Calculated properties

PBEsol on HSE06 geometries gives Al on Hf's site next to Nb on Hf's site in monoclinic HfO2 (P21/c) (charge -1, spin 1/2, about C1 symmetry, nucleus: Hf with 7 O at 2.04 to 2.26 Å, 3.47 Å from the atom with the most spin) a Voronoi atomic spin population ρ of 0.009 electrons. HSE06 gives the F(C)-Al(Si) complex in 4H-silicon carbide (4H polytype, charge +1, spin 1/2, on the hexagonal site of Si and the quasi-cubic site of C, about Cs symmetry, nucleus: Si with 4 C at 1.87 to 1.89 Å, 3.08 Å from the atom with the most spin) (remark: this charge is never the stable one) a Voronoi atomic spin population ρ of 0.010 electrons, an integrated s spin density inside the atomic PAW sphere of 0.003 electrons, a p-orbital spin population in the atom's PAW sphere of 0.001 electrons and an integrated d spin density inside the atomic PAW sphere of 0.001 electrons.